Simulation summary

formula; symmetry; system; method; remark; formation energy from the elements [eV per atom]
CNbTi; P-3m1; 2 + 2 superlattice; PBEsol; -; -0.6
TaWAs2; P21/c; 2 + 2 superlattice; r²SCAN; -; -0.3
CoCu6IrNiPt; Pm; 1 + 1 superlattice; r²SCAN; doubtful: it includes the strain energy of another functional's geometry; 0.0
Cu2ScAlO4; R-3m; 1 + 1 superlattice; LDA; -; -2.4
Au2CuPdPt2Ti2; P-4m2; 2 + 2 superlattice; r²SCAN; -; -0.6
CdN2Si; I-42d; -; PBEsol+D3(BJ); doubtful: it includes the strain energy of another functional's geometry; -0.7
IrPtAl2; Fm-3m; 1 + 1 superlattice; RPA@r2SCAN; -; -0.9
InGaAsSb; P2221; -; LDA; -; -0.1